Simulation summary

rocksalt-structured ZnO with 8.33% of its cation sites taken by Li and 8.33% by In (unstressed, disorder represented by a single Zn40Li4In4O48 quasirandom cell) was studied in r²SCAN+rVV10, where its effective coordination number of O equals 5.9 and its mean bond length of O equals 2.135 Å.

the reaction CN* → C* + N* on Ru(10-15) was studied in rev-vdW-DF2 (remark: not checked against measurements), where its reaction energy (each species adsorbed separately) equals -0.02 eV.

An O atom (bonded to 2 In, 1 Ga and 1 Zn; 3.12 Å from the defect) at interstitial H (charge -1; as a hydroxyl; nearest metals Ga at 2.3 Å, In at 2.6 Å, In at 2.7 Å, Ga at 2.7 Å and In at 2.9 Å) in amorphous In-Ga-Zn oxide (In:Ga:Zn = 2:2:1) was studied in DFT (r2SCAN) (remark: such values missed their lab check; a learned potential made the glass; the structure isn't a minimum in HSE06; metals trap two of the electrons, and in HSE06 such forms are almost never as stable as charge +1), where its quadrupole coupling C_Q of ¹⁷O equals -1.38 MHz and its field-gradient asymmetry η equals 0.46.

Within DFT (r2SCAN), Si at the coincidence interface of Ir(111) with Si-terminated 3C-SiC(111) (one solute atom per 0.77 nm², matched at 4:3 surface cells, rotated by 30°, SiC strained by 1.9% and 1.9%) (remark: this method missed its lab check; an idealized interface, with no sites tried inside the SiC; the conductor would break within itself first) is found to have a Rice-Wang change in the work of separation per solute atom (negative if embrittling) (solute on the Ir fracture surface) of -0.31 eV and a change in the work of separation per area (solute on the Ir fracture surface) of -0.06 J/m².